| crystal | symmetry | system | theory | remark | result |
|---|---|---|---|---|---|
| LaO6Y3 | Cm | uniaxial strain ε = -0.8% along [001] | PBEsol | - | hole effective mass (harmonic mean over directions) 1.010 m_0; E_strain 0.254 meV per atom; uniaxial normal stress (compression negative) -0.517 GPa |
| Ge3Si | P63mc | - | r2SCAN | doubtful: it includes the strain energy of another functional's geometry | E_form 0.0 eV/atom |
| Ga2N5Sc3 | C2/m | under biaxial strain of -0.75% in the (100) plane | PET-OMAD-S+D3(BJ) (machine-learned potential) | - | V/N 10 Å3/atom |
| WN | P63mc | -3.6% biaxial strain in the (0001) plane | PET-MAD-S 1.6 (machine-learned potential) | - | E_strain 20.16 meV per atom; average in-plane stress (σxx + σyy)/2 (tensile > 0) -9.199 GPa |